Computed values

A Pd atom occupying a Pt lattice site (PdPt) in Pt₂B (space group P6₃/mmc) (1 in every 16 substituted) was studied in DFT (PBEsol), where its substitution energy E_sub equals -0.11 eV.

Within DFT (r2SCAN), V substituting for Si in YSi2 (space group P6/mmm) (1 in 24) (remark: doubtful) is found to have a substitution energy E_sub of -0.20 eV.